DFT (PBE) predicts that Zr$_{3}$HfO$_{8}$ (space group C2/c, no. 15) (remark: doubtful: it includes the strain energy of another functional's geometry) has a formation energy from the elements of -3.41 eV atom⁻¹. RPBE predicts that AlCu$_{2}$Ni (space group Cmmm, no. 65) (remark: doubtful: it includes the strain energy of another functional's geometry) has a formation energy from the elements of -0.16 eV atom⁻¹. DFT (LDA) predicts that Zn$_{2}$SeTe (space group Pm, no. 6) (ordered, space group Pm, 56% unlike pairs) (remark: doubtful: it includes the strain energy of another functional's geometry) has a formation energy from the elements of -0.50 eV atom⁻¹. DFT (PBE) gives PdAg$_{2}$Br$_{4}$ (space group P4/mmm, no. 123) a formation energy from the elements of -0.31 eV atom⁻¹.